| crystal | system | theory | net Bader charge on the adsorbate [e] | work function change on adsorption [eV] |
|---|---|---|---|---|
| ZrCl4 on clean Rh(111) | 1.01 intact molecules per nm² | r²SCAN+rVV10 | -0.31 | -0.22 |